Simulation summary

tantala (Ta$_2$O$_5$) (space group Cmmm, No. 65), +0.8% equibiaxial strain in (010); r2SCAN; average ε$_∞$ 4.931; directionally averaged long-wavelength refractive index 2.221 [experiment: unstrained Ta2O5 (phase not stated): electronic permittivity = 4.84 (from refractive index squared), refractive index = 2.28 (at 400 nm)]